| formula | space group | system | method | result |
|---|---|---|---|---|
| GaS2 | P-1 | Cd substituting for Ga, 1 in 12 | r2SCAN+D3(BJ) | unit cell dimension a 3.671 Å; lattice constant b 5.042 Å; c-axis length 7.601 Å; mean dopant-site bond length (CN = 4) 2.554 Å; relative change in mean atomic volume 1.736 % |
| Hf$_{2}$TaS$_{5}$Te | P3m1 | P atom occupying a S lattice site (site 4 of 5), site fraction 1/20 | r2SCAN+D3(BJ) | unit cell dimension a 3.582 Å; c-axis length 18.06 Å; mean dopant-site bond length (CN = 3) 2.538 Å; relative change in mean atomic volume -0.693 % |
| TiSn$_{3}$SSe$_{7}$ | Cm | - | rVV10 | unit cell dimension a 13.45 Å; lattice constant b 7.706 Å; c-axis length 13.66 Å |
| Sc$_{12}$TiIn$_{3}$ | P4/mmm | - | r2SCAN | unit cell dimension a 4.495 Å; c-axis length 18.25 Å |
| Fe$_{7}$Pt$_{6}$Pd | P4/mmm | - | PBEsol | unit cell dimension a 2.690 Å; c-axis length 25.95 Å |
| Zr$_{3}$S$_{2}$Se$_{4}$ | P3m1 | P atom occupying a S lattice site (site 2 of 2), doped with 25% phosphorus | r2SCAN+D3(BJ) | unit cell dimension a 3.749 Å; c-axis length 18.05 Å; mean dopant-site bond length (CN = 3) 2.604 Å; relative change in mean atomic volume -0.759 % |
| Mg2AuAg | Fm-3m | - | r2SCAN | unit cell dimension a 6.560 Å; volumetric mass density 8.316 g/cc; avg. NN distance r$_{NN}$ 2.841 Å; shortest nearest-neighbor distance 2.841 Å |
| Co$_{4}$ZnSi$_{3}$ | R3 | - | PBEsol | unit cell dimension a 6.209 Å; c-axis length 7.827 Å |